rhombohedral MgZnPt3Si [R3m, No. 160] by vdW-DF3-opt2 (remark: doubtful: it includes the strain energy of another functional's geometry) → alloy formation enthalpy from the R-3m parent compounds Mg2Pt3Si and Zn2Pt3Si -16.40 meV atom⁻¹